DFT results

With DFT-HSE06, we obtain for the YAlO₃ perovskite (001) surface (10.3 Å thick film) a surface energy of 1.67 J/m2.
Calculations on the (110) surface of Pd5Ag3 [Fmmm] (6.8 Å film) with DFT-HSE06 (remark: doubtful: it includes the strain energy of another functional's geometry) yield a surface energy of 1.09 J/m2.
With DFT-PBEsol, we obtain for the LaSeF (11-20) surface [P6₃/mmc] (4.2 Å thick film) a surface energy of 0.56 J/m2.
Calculations on the MgInAl (100) surface [P4/nmm] (9.3 Å thick film) with r2SCAN+rVV10 yield a surface energy of 0.76 J/m2.
With DFT (LDA), we obtain for the Ag₉Cu (110) surface [Pmmm] (4.6 Å thick film) (remark: doubtful: it includes the strain energy of another functional's geometry) a surface energy of 1.37 J/m2.
With MACE-MPA-0 (machine-learned potential), we obtain for the Sb₅Se₈ (001) surface [F-43m] (5.8 Å thick film) a surface energy of 0.08 J/m2.
With GAM, we obtain for the HfTiNiSi₂ (100) surface [I-4m2] (7.6 Å thick film) (remark: doubtful: it includes the strain energy of another functional's geometry) a surface energy of 2.03 J/m2.
With DFT-r2SCAN, we obtain for the ZrCoSi (010) surface [Pnma] (3.8 Å thick film) a surface energy of 2.47 J/m2.
With DFT-r2SCAN, we obtain for the VP₄ (001) surface [C2/c] (5.4 Å thick film) a surface energy of 0.95 J/m2.
Calculations on the SrCa₅Zn₄ (101) surface [P4/mmm] (10.8 Å thick film) with DFT-HSE06 (remark: doubtful: it includes the strain energy of another functional's geometry) yield a surface energy of 0.70 J/m2.
Calculations on the AuInSn₂ (11-20) surface [R3m] (4.3 Å thick film) with DFT (LDA) yield a surface energy of 0.78 J/m2.
Calculations on the B20 PdGa (001) surface (12.2 Å thick film) with PET-OMat-S (machine-learned potential) yield a surface energy of 1.04 J/m2.
With vdW-DF-cx, we obtain for the Pd₃Ni (100) surface [I4/mmm] (7.6 Å thick film) (remark: doubtful: it includes the strain energy of another functional's geometry) a surface energy of 2.21 J/m2.
With HSE12s, we obtain for the InAl₄As₃Sb₂ (100) surface [Imm2] (8.4 Å thick film) (remark: doubtful: it includes the strain energy of another functional's geometry) a surface energy of 0.67 J/m2.
With PET-OMAD-S (machine-learned potential), we obtain for the Mg₄NbRh₅ (101) surface [P4/mmm] (12.2 Å thick film) a surface energy of 1.97 J/m2.
With WC, we obtain for the RbAlO₂ (110) surface [I-42d] (15.8 Å thick film) (remark: doubtful: it includes the strain energy of another functional's geometry) a surface energy of 1.31 J/m2.
Calculations on the Pt₂AuZn₃ (110) surface [P4/mmm] (6.0 Å thick film) with r2SCAN+SOC (remark: doubtful: it includes the strain energy of another functional's geometry) yield a surface energy of 1.50 J/m2.
With DFT-r2SCAN, we obtain for the (110) surface of Au2GaSb [I-42d] (6.4 Å film) (remark: doubtful: it includes the strain energy of another functional's geometry) a surface energy of 0.40 J/m2.
Calculations on the Mg₂CdZnSe₄ (010) surface [Cm] (8.3 Å thick film) with DFT-r2SCAN yield a surface energy of 0.40 J/m2.
With DFT-HSE06, we obtain for the (11-20) surface of Y4RuCu2Zn [R-3m] (7.3 Å film) (remark: doubtful: it includes the strain energy of another functional's geometry) a surface energy of 1.18 J/m2.
With DFT-PBEsol, we obtain for the Gd₂S₃ (001) surface [Pnma] (7.5 Å thick film) a surface energy of 0.89 J/m2.
With DFT-HSE06, we obtain for the VO (100) surface [P4/nmm] (4.2 Å thick film) (remark: doubtful: it includes the strain energy of another functional's geometry) a surface energy of 1.12 J/m2.
Calculations on the Zr₂PtSi₂ (100) surface [P4/mbm] (6.3 Å thick film) with PET-OMat-S (machine-learned potential) yield a surface energy of 1.83 J/m2.
Calculations on the BaPdZn₂ (001) surface [Cmcm] (11.3 Å thick film) with DFT-r2SCAN yield a surface energy of 0.74 J/m2.
With HISS, we obtain for the (100) surface of PdNiAu6 [I4/mmm] (10.1 Å film) (remark: doubtful: it includes the strain energy of another functional's geometry) a surface energy of 1.19 J/m2.
With HISS, we obtain for the (110) surface of Ti2FePtSb2 [I-42d] (4.3 Å film) (remark: doubtful: it includes the strain energy of another functional's geometry) a surface energy of 1.59 J/m2.
Calculations on the RuWO₅ (100) surface [Pmma] (5.8 Å thick film) with mBEEF (remark: doubtful: it includes the strain energy of another functional's geometry) yield a surface energy of 0.96 J/m2.
Calculations on the TiNiCu₂ (100) surface [P4/nmm] (9.2 Å thick film) with DFT-PBEsol yield a surface energy of 2.40 J/m2.
With DFT-PBEsol, we obtain for the TiMo₃Ga₂C₂ (11-20) surface [P3m1] (6.1 Å thick film) a surface energy of 2.67 J/m2.
Calculations on the (101) surface of ThAsS [P4/nmm] (3.6 Å film) with DFT-r2SCAN yield a surface energy of 0.93 J/m2.
With HISS, we obtain for the Ba₄SrAu (010) surface [P2₁/m] (16.7 Å thick film) (remark: doubtful: it includes the strain energy of another functional's geometry) a surface energy of 0.29 J/m2.
With DFT-PBEsol, we obtain for the (100) surface of Rh2PdSn [I4/mmm] (6.1 Å film) a surface energy of 1.84 J/m2.